When an oxygen vacancy defect (VO) in zircon-type HfSiO4 (charge -3, spin 1/2, about Cs symmetry, nucleus: Hf with 6 O at 2.20 to 2.74 Å, 1 Si at 2.53 Å and 1 Hf at 3.06 Å, with the most spin) is calculated with DD-PBE0 on HSE06 geometries (remark: hardly checked against measurements for such a metal; the state is in doubt; the orbital term is left out, and may be large; the isotropic part lacks core polarization), the Hf-177 isotropic HFCC is -38.9 MHz and the axial part (A∥ − A_iso)/2 of the ¹⁷⁷Hf hyperfine tensor is 10.5 MHz.

When a complex of a lanthanum-for-hafnium substitution and a hydrogen interstitial (La_Hf–H_i) in monoclinic HfO2 (P2_1/c, no. 14) (charge +1, spin 1/2, about C1 symmetry, nucleus: Hf with 7 O at 2.02 to 2.28 Å, 3.91 Å from the atom with the most spin) is calculated with DD-PBE0 on HSE06 geometries (remark: the isotropic part lacks core polarization), the Hf-177 isotropic HFCC is 4.50 MHz and the axial part (A∥ − A_iso)/2 of the ¹⁷⁷Hf hyperfine tensor is 3.35 MHz.

When an iron-for-hafnium substitution (FeHf) in HfZrO4 (Pc, no. 7) (polar orthorhombic phase, Hf and Zr in alternate (001) planes, charge 0, spin 3, about C1 symmetry, nucleus: Hf with 7 O at 2.02 to 2.31 Å, 4.0 Å from the atom with the most spin) is calculated with r2SCAN on HSE06 geometries (remark: hardly checked against measurements for such a metal; a lower, rearranged state exists; the isotropic part lacks core polarization), the Hf-177 isotropic HFCC is -1.92 MHz and the axial part (A∥ − A_iso)/2 of the ¹⁷⁷Hf hyperfine tensor is 0.04 MHz.